With DFT (PBE), we obtain for a neutral O vacancy (next to 1 Nb and 2 Ti) in NbWTi₂O₈ (space group Cmmm, no. 65) (pure-element reservoirs, 24-atom supercell) (remark: doubtful: it includes the strain energy of another functional's geometry) a formation enthalpy of 5.9 eV.
With TPSS, we obtain for Sb replacing Ge (next to 1 Ge and 3 Si) in SnGe₂Si₅ (space group P3m1, no. 156) (1 in every 8 substituted) (remark: doubtful: it includes the strain energy of another functional's geometry) a ΔE_sub of 0.8 eV.
With HSE06@PBE, we obtain for the (001) surface of Cs3HF2 (space group Immm) (19.2 Å film) a calculated minimum vertical band gap of 3.676 eV.
With DFT (PBE), we obtain for a (010) slab of ScGaN₂ (space group Pmmn, no. 59) (4.5 Å thick) an E_vac − E_CBM of 2.3 eV.